formula & space group & case & functional & AMSET electron drift mobility at T = 300 K [cm² V⁻¹ s⁻¹] & thermoelectric power from AMSET for 10¹⁹ electrons/cm³ at 300 K [μV/K] & AMSET power factor at 300 K and optimal electron doping [μW/(cm K²)] \\
\hline
Ga$_{2}$GeO$_{5}$ & Cmcm & temperature: 300, carriers: electrons, doping: 19 & AMSET in r²SCAN with spin-orbit coupling & 139 & -117 & 2.9 \\